crystal  system  functional  remark  result
substitutional F on the O site in amorphous In-Ga-O (In:Ga = 1:2)  charge +1, as a fluoride ion, with F bonded to Ga at 1.90 Å, Ga at 2.11 Å, In at 2.38 Å  r2SCAN meta-GGA  a learned potential made the glass  highest harmonic wavenumber of the defect's atoms, with the host held 423 cm-1; Bader charge of that F -0.79 e
interstitial F in non-crystalline In-Ga oxide of metal ratio In:Ga = 1:1  fluorine incorporated as fluoride, bridging two indium atoms at 2.16 and 2.28 Å, defect charge -1  r2SCAN meta-GGA  a learned potential made the glass  highest harmonic wavenumber of the defect's atoms, with the host held 358 cm-1; Bader charge of that F -0.81 e
interstitial O in non-crystalline In-Ga oxide of metal ratio In:Ga = 2:1  charge -2, as an oxide ion, with O bonded to In at 2.06 Å, In at 2.10 Å, In at 2.11 Å  r2SCAN meta-GGA  a learned potential made the glass  highest harmonic wavenumber of the defect's atoms, with the host held 574 cm-1; Bader charge of that O -1.27 e
chlorine interstitial in a-Ga2O3  charge -1, as a chloride ion, with Cl bonded to Ga at 2.36 Å, Ga at 2.46 Å, Ga at 2.59 Å  r2SCAN meta-GGA  a learned potential made the glass  highest harmonic wavenumber of the defect's atoms, with the host held 278 cm-1; Bader charge of that Cl -0.66 e
single water molecule incorporated molecularly or as two hydroxyl groups in amorphous InGaZnO4 with a low density of 4.75 g cm⁻³  charge 0, as two hydroxyls, with O bonded to Zn at 2.08 Å, In at 2.22 Å, Zn at 2.23 Å, and O bonded to Zn at 2.01 Å, In at 2.36 Å, In at 2.37 Å  r2SCAN meta-GGA  a learned potential made the glass  highest harmonic wavenumber of the defect's atoms, with the host held 3817 cm-1; mean Bader charge of that O -1.25 e
fluorine-on-oxygen substitutional defect in amorphous indium-gallium-zinc oxide (In:Ga:Zn molar ratio of 2:1:1)  charge -1, as a fluoride ion, with two electrons trapped near it, with F bonded to Ga at 1.99 Å, In at 2.22 Å, Zn at 2.24 Å  r2SCAN meta-GGA  a learned potential made the glass  highest harmonic wavenumber of the defect's atoms, with the host held 365 cm-1; Bader charge of that F -0.81 e
nitrogen-on-oxygen substitutional defect in amorphous indium-gallium-zinc oxide (In:Ga:Zn molar ratio of 2:2:1)  charge -1, as a nitride ion, with N bonded to Ga at 1.89 Å, Ga at 1.91 Å, In at 2.11 Å, In at 2.35 Å  r2SCAN meta-GGA  a learned potential made the glass  highest harmonic wavenumber of the defect's atoms, with the host held 667 cm-1; Bader charge of that N -1.61 e
chlorine-on-oxygen substitutional defect in amorphous indium-gallium-zinc oxide (In:Ga:Zn molar ratio of 1:4:1)  charge -1, as a chloride ion, with two electrons trapped near it, with Cl bonded to Ga at 2.32 Å, In at 2.64 Å  r2SCAN meta-GGA  a learned potential made the glass  highest harmonic wavenumber of the defect's atoms, with the host held 274 cm-1; Bader charge of that Cl -0.67 e